Simulation summary

alpha-Al2O3 (R-3c), Sn on Al's site, charge 0, spin 1/2, about C3 symmetry, nucleus: Al with 6 O at 1.82 to 1.99 Å, 3.19 Å from the atom with the most spin, mean of 3 alike | DD-PBE0 on HSE06 geometries (remark: this charge is never the stable one) | ²⁷Al quadrupolar coupling constant: -3.62 MHz | Voronoi atomic spin population ρ: 0.000 electrons
wurtzite AlN (P63mc), interstitial Al, charge 0, spin 1/2, about Cs symmetry, nucleus: Al with 4 N at 1.89 to 2.12 Å and 1 Al at 2.48 Å, 3.0 Å from the atom with the most spin, mean of 2 alike | PBEsol on HSE06 geometries | ²⁷Al quadrupolar coupling constant: 11.9 MHz | Voronoi atomic spin population ρ: 0.067 electrons